Calculated properties

formula & symmetry & functional & result \\
\hline
AgCu$_{2}$TeSe & P2$_{1}$/m & r2SCAN & elastic tensor component C$_{46}$ 0.8 GPa \\
CsKPbF$_{6}$ & P312 & HSE06 & calculated E$_{g}$ 5.85 eV \\
Ti$_{3}$CoAu & Cmcm & r2SCAN & free-carrier plasma frequency 2.97 eV; √⟨v_F²⟩ 2.75 ×10⁵ m/s; resistivity–mean free path product (ρλ) 17.5 ×10⁻¹⁶ Ω m²; minimum plasma energy ħω_p 2.06 eV; ħω_p (max) 3.36 eV; best-axis ρλ 14.3 ×10⁻¹⁶ Ω m² \\
KAlTiO$_{4}$ & P31c & r2SCAN & distance to the convex hull 16 meV atom⁻¹; cohesive energy of the solid 5.98 eV per atom; D$_{calc}$ 2.58 g/cc \\
BaV$_{10}$O$_{17}$ & C2/c & r2SCAN+U shifted to the HSE06 gap & calculated energy difference ΔE (absorption onset minus band gap) 0.08 eV; direct optical absorption onset E$_{onset}$ at 10 μm⁻¹ 2.24 eV; optical absorption coefficient for vertical transitions at a wavelength of 589 nm 3.5 per μm; ideal solar conversion efficiency of a 0.5 micron thick PV cell without phonon-assisted absorption 21.1 % \\
K2MnGeBr6 & R-3 & r2SCAN+U+rVV10 & conduction-band effective mass 0.58 m_0 \\
C15 PuAl$_{2}$ & - & r2SCAN & 6d orbital population per Pu atom (occupied states) 2.5; E$_{F}$-referenced center of mass of the occupied Pu 6d partial DOS -2.47 eV; 5f orbital population per Pu atom (occupied states) 5.4; E$_{F}$-referenced center of mass of the occupied Pu 5f partial DOS -0.88 eV; 3p orbital population per Al atom (occupied states) 1.9; E$_{F}$-referenced center of mass of the occupied Al 3p partial DOS -3.01 eV \\
BaYSe$_{2}$ & R3m & r2SCAN+rVV10 & Re ε$_{r}$ at 633 nm wavelength 1.0; imaginary permittivity ε″ at 633 nm 1.5 \\
SrTcO4I & C2/m & r2SCAN+rVV10 & distance to the convex hull 27 meV atom⁻¹; cohesive energy of the solid 5.01 eV per atom; D$_{calc}$ 3.85 g/cc; spin-orbit-corrected formation energy per atom -1.940 eV per atom \\
CaPd$_{4}$P$_{2}$ & Cmmm & r2SCAN & elastic tensor component C$_{44}$ 57.8 GPa; elastic tensor component C$_{55}$ 29.9 GPa; elastic tensor component C$_{66}$ 69.6 GPa \\
NaIF$_{4}$ & I4/mcm & r2SCAN shifted to the HSE06 gap & static index of refraction (electronic only) 1.66; high-frequency dielectric constant 2.76; n(589 nm) 1.69; Δn(λ → ∞) 0.162; birefringence at 589 nm 0.171; reciprocal dispersive power 31 \\
NiRhAsO$_{6}$ & P$\bar{3}$1c & r2SCAN+U & worst-axis resistivity scaling figure of merit ρ$_{0}$ × λ 190 ×10⁻¹⁶ Ω m²; charge-current spin polarization P$_{j}$ 100 % \\